With optB88-vdW//r2SCAN+rVV10, we obtain for the reaction Ru(C5H5)* + H2 → RuH(C5H5)* + H* (with that H on an atom that held the fragment) on methylated amorphous SiO2 (a model of SiOCH), with 2.8 Si-CH3 and 1.4 OH per nm², carrying the product of O-H* + RuCp2 → O-Ru(C5H5)* + CpH (1.45 nm² cell) (remark: not checked against measurements; one patch of a glass that a learned potential made; the slab may have a lower form) an activation energy from the adsorbed state of 0.98 eV, an E_TS relative to the separated reactants of 0.63 eV and a reaction energy from the separated reactants to the adsorbed products of 0.54 eV.

Calculations on the etch step (*Si)2(*SiH)Si(NH2) + HF(g) + H2O(g) → (*Si)2SiF(NH2) + *SiH2 + H2O(g) (HF breaking the Si-Si dimer bond, with H2O as the proton's relay) on Si(100)-(2×1) surface with one NH2 and one H per dimer (all NH2 on the same side of the dimer row) (1.18 nm² cell) with rev-vdW-DF2//r2SCAN+rVV10 (remark: r2SCAN+rVV10 missed its lab check on barriers) yield an activation barrier relative to the adsorbed reactants of 1.89 eV, a TS energy relative to isolated reactants of 0.62 eV and an E(TS) − E(adsorbed products) of 2.39 eV.

Calculations on the reaction SbH3(g) → SbH2* + H* (dissociative adsorption; SbH2 goes to the Si atom and H to the Ge atom) at the two atoms of one dimer (bare Si and bare Ge) on clean (001) surface of silicon with 2×1 periodicity (2.36 nm² cell) with rev-vdW-DF2//r2SCAN+rVV10 (remark: r2SCAN+rVV10 missed its lab check on barriers; a lower path may exist) yield an activation barrier relative to the adsorbed state of 0.61 eV, an E_TS relative to separated reactants of -0.24 eV and a reverse barrier height E_b,rev of 1.69 eV.

Calculations on the etch step (*N)SnF3 + HF(g) → *NH + SnF4(g) (HF breaking the last Sn-N back bond; once the site has reacted with 2 HF; Sn in place of the reacting Si atom; the site also has a dative bond to *NH; the site also has a dative bond to *NH2) on β-Si3N4(0001) with 6.0 NH2 and 6.0 NH per nm² (1.50 nm² cell) with r2SCAN+rVV10 (remark: this method missed its lab check on barriers) yield an activation barrier relative to the adsorbed reactants of 1.12 eV, a TS energy relative to isolated reactants of 0.36 eV, an E(TS) − E(adsorbed products) of 1.72 eV and a ΔE_overall (maximum of later-state minus earlier-state energy, incl. desorption) of 2.80 eV.